crystal; symmetry; system; theory; remark; result
YGaI4; C2/m; -; HSE06 hybrid DFT; -; calculated bandgap energy 1.85 eV
trigonal Mn7Al2; P-3m1; -; OFR2; doubtful; calculated bandgap energy 0.00 eV
tetragonal MgCoGa; I4mm; in the MgRuGa lattice; SevenNet-0 (machine-learned potential); -; frequency of the lowest Γ-point optical mode (negative values denote imaginary frequencies) 138.7 cm⁻¹
tetragonal NaAcPH; P4/nmm; -; r2SCAN meta-GGA; -; atomic volume 20.9 Å^3/atom
monoclinic Ca2SnPb3Te6; C2; -; DFT (PBEsol); doubtful: it relaxed to a cell whose proportions differ from the given one's by over 8%; "hole effective mass m_h* harmonically averaged over directions 0.130 mₑ; Voigt–Reuss–Hill shear modulus 24.68 GPa; isotropic Young's modulus in the Voigt–Reuss–Hill (VRH) scheme 62.29 GPa; ω_max(Γ) of the simulation cell 170.9 cm⁻¹; formation energy referenced to the Immm phases of CaPb2Te3 and CaSn2Te3 0.863 meV per atom; Voigt-Reuss-Hill Poisson ratio ν_VRH 0.262"
cubic TiAl3; -; +1.5% shear, axes [110] and [001]; TM; -; "density of states within about 0.2 eV of the Fermi energy 0.579 states/eV per atom; mean Fermi velocity ⟨v_F⟩ 5.203 10⁵ m/s; energy difference ΔE with respect to the unstrained lattice 1.059 meV per atom; shear stress τ 1.456 GPa"
Rb3Li2I5; Immm; -; r2SCAN+D3(BJ)-ATM; -; formation energy per atom -1.77 eV atom⁻¹
rhombohedral MoCl3; R-3c; -; mTASK; -; highest spin moment of any atom 2.630 Bohr magnetons
rhombohedral Ba4As2HBr; R-3m; +3% (0001) biaxial strain, out-of-plane dimension fixed; HSE06 hybrid DFT; -; "calculated min. direct gap 2.090 eV; energy difference ΔE with respect to the unstrained lattice 12.55 meV per atom; average in-plane stress (tensile positive) 1.768 GPa"
cubic CsRbKIrBr6; F-43m; -; HSE06 hybrid DFT; doubtful: the cell and its end members may not have kept one structure; formation energy referenced to the Fm-3m phases of Cs2KIrBr6 and Rb2KIrBr6 0.360 meV per atom
tetragonal LiCuGa2Se4; I-42m; -; BEEF-vdW; -; formation energy per atom -0.69 eV atom⁻¹
tetragonal RbMgBi; P4/nmm; -; r2SCAN meta-GGA; -; "ρ_calc 4.911 g/cm^3; average nearest-neighbor distance 3.259 angstrom; lattice parameter a 4.975 angstrom; c 8.710 angstrom; average Bi-site bond length (4 nearest neighbors) 3.001 angstrom"